Computed values

Task: estimate the r2SCAN result for B2 VRu [No. 221].
Answer: density of states N(E) averaged over approximately E_F ± 0.4 eV 1.575 states/eV per atom

Task: estimate the PBEsol result for a neutral tantalum monovacancy (site 2 of 2) in orthorhombic Co12 Nb1 Ta3 [No. 65] (32-atom cell).
Answer: density of states N(E) averaged over approximately E_F ± 0.4 eV 1.183 states/eV per atom, spin polarization ratio near the Fermi energy -39.99 %, net spin magnetization integrated over the cell 17.04 Bohr magnetons and maximum local spin moment 1.115 Bohr magnetons

Task: estimate the r2SCAN result for a substitutional rubidium impurity at the strontium site in tetragonal perovskite strontium hafnate (1 in 8).
Answer: energy of substitution 5.04 eV

Task: estimate the LDA result for the tetragonal Ga5 Pt1 Rh4 (110) surface [No. 123] (6.2 Å film) (remark: doubtful: it includes the strain energy of another functional's geometry).
Answer: surface energy 1.79 J/m²

Q: What does PBEsol give for a neutral manganese monovacancy in stannite-type CuMn₂InSe₄ (32-atom cell, from the pure elements)?
A: The formation enthalpy is 1.27 eV.

Task: estimate the PBEsol result for a substitutional lead impurity at the scandium site in a sheet of ScPS₄ (scandium thiophosphate) (1 in 6).
Answer: IP 6.25 eV

Task: estimate the PBEsol result for the monoclinic F8 Si1 Zn2 (010) surface [No. 12] (9.7 Å film).
Answer: surface energy 0.45 J/m²

Q: What does HSE06 give for Ba4Pd3 [I-43d]?
A: The density of states N(E) averaged over approximately E_F ± 0.4 eV is 0.488 states/eV per atom.

Task: estimate the SevenNet-0 (machine-learned potential) result for a neutral yttrium-on-gallium antisite defect in rhombohedral Ga1 Ir3 Y2 [No. 166] (48-atom cell, from the pure elements).
Answer: formation enthalpy 1.32 eV

Task: estimate the r2SCAN+rVV10 result for As substituting for Si in Mn3Si [Fm-3m] (1 in 8) (remark: doubtful: the cells may be in different spin or electronic states, so their differences needn't come from the stated change).
Answer: density of states N(E) averaged over approximately E_F ± 0.4 eV 0.676 states/eV per atom, spin polarization ratio near the Fermi energy 26.67 %, net spin magnetization integrated over the cell 57.3 Bohr magnetons and maximum local spin moment 3.127 Bohr magnetons

Task: estimate the PBEsol result for N substituting for O (site 1 of 3) in CaSeO4 [Cmce] (1 in 16).
Answer: energy of substitution 4.82 eV

Task: estimate the EV93 result for a substitutional silver impurity at the molybdenum site in cubic perovskite BaMoO₃ (1 in 8).
Answer: density of states N(E) averaged over approximately E_F ± 0.4 eV 0.434 states/eV per atom

Q: What does HSE06 give for a substitutional silver impurity at the tin site in trigonal F6 Ga1 Sn1 Tl1 [No. 143] (1 in 6) (remark: doubtful: it includes the strain energy of another functional's geometry)?
A: The energy of substitution is 2.38 eV.

Q: What does MS-PBEl give for a substitutional hafnium impurity at the tantalum site in cubic Co1 Ga1 Li1 Ta1 [No. 216] (1 in 8) (remark: doubtful: it includes the strain energy of another functional's geometry)?
A: The energy of substitution is -0.17 eV.

Q: What does r2SCAN give for a neutral oxygen monovacancy in rhombohedral La2 Mg1 O6 V1 [No. 148] (30-atom cell)?
A: The mean radial displacement of the defect's first coordination shell (positive outward) is 0.096 Å and the largest displacement of a host atom is 0.592 Å.

Q: What does PET-OMat-S+D3(BJ) (machine-learned potential) give for a neutral aluminum monovacancy (site 2 of 2) in monoclinic Al2 As5 Ga4 P1 [No. 6] (24-atom cell, from the pure elements)?
A: The formation enthalpy is 3.47 eV.

Q: What does HSEsol give for the (010) surface of Pb5SSe2Te2 [C2/m] (4.4 Å film) (remark: doubtful: it includes the strain energy of another functional's geometry)?
A: The surface energy is 0.23 J/m².

Task: estimate the PBEsol result for the trigonal Al1 Co4 W1 (101̄0) surface [No. 164] (4.0 Å film).
Answer: theoretical band-gap energy 0.00 eV

Task: estimate the PBEsol+SOC result for the cubic Fe1 Ir1 Rh1 Sc1 (110) surface [No. 216] (4.4 Å film).
Answer: surface energy 1.71 J/m²

Q: What does rVV10 give for a 2D slab of monoclinic Br4 Mg1 Pb1 [No. 10] (2 layers)?
A: The theoretical band-gap energy is 2.81 eV.

Task: estimate the LDA result for a neutral Se-on-S antisite (site 3 of 3) in HgZn4S3Se2 [Imm2] (30-atom cell, from the pure elements) (remark: doubtful: it includes the strain energy of another functional's geometry).
Answer: formation enthalpy 0.28 eV

Q: What does PBEsol+SOC give for the (110) surface of MgCe [Pm-3m] (8.0 Å film)?
A: The surface energy is 1.01 J/m².

Q: What does r2SCAN give for Ba2Ta2O7 [C2/m]?
A: The theoretical maximum bandgap in the neighbourhood of the Fermi energy is 4.706 eV and the theoretical energy separation between the highest filled and lowest empty states is 4.706 eV.

Q: What does TPSS give for rocksalt hafnium carbide?
A: The density of states N(E) averaged over approximately E_F ± 0.4 eV is 0.140 states/eV per atom.

Task: estimate the SevenNet-0 (machine-learned potential) result for a neutral thallium monovacancy in triclinic F6 H1 Sn1 Tl1 [No. 1] (36-atom cell, from the pure elements).
Answer: formation enthalpy 2.97 eV

Task: estimate the PBEsol result for orthorhombic Be4 O3 S1 [No. 74].
Answer: directionally averaged hole effective mass (harmonic mean) 0.798 m_e, highest zone-center phonon frequency of the computed cell 890.3 cm-1 and median energy of optical excitations 9.916 eV

Q: What does LDA give for Zn substituting for Sn in Rh3Sn [Pm-3m] (11.1% Zn)?
A: The density of states N(E) averaged over approximately E_F ± 0.4 eV is 1.134 states/eV per atom.

Q: What does r2SCAN give for the monoclinic Ga1 Mo1 O3 (001) surface [No. 15] (7.8 Å film) (remark: not the ground state; doubtful)?
A: The net magnetic moment μ is 0.20 μB/atom.

Q: What does HSE06 give for a neutral nitrogen monovacancy (site 3 of 8) in monoclinic Al2 N8 Sn3 Zn3 [No. 6] (32-atom cell)?
A: The density of states N(E) averaged over approximately E_F ± 0.4 eV is 0.076 states/eV per atom.

Q: What does PBEsol give for the (010) surface of Y7Pt2Se2 [Imm2] (15.1 Å film)?
A: The density of states N(E) averaged over approximately E_F ± 0.2 eV is 1.012 states/eV per atom.

Q: What does ωB97X give for tetragonal Al4 Fe1 Ru1 Ti2 [No. 115]?
A: The theoretical band-gap energy is 4.35 eV.

Q: What does PBEsol give for a substitutional nickel impurity at the cobalt site (site 1 of 2) in hexagonal Co6 Fe1 Ge1 [No. 187] (1 in 18)?
A: The density of states N(E) averaged over approximately E_F ± 0.4 eV is 1.242 states/eV per atom, the spin polarization ratio near the Fermi energy is -36.96 %, the net spin magnetization integrated over the cell is 29.61 Bohr magnetons and the maximum local spin moment is 2.446 Bohr magnetons.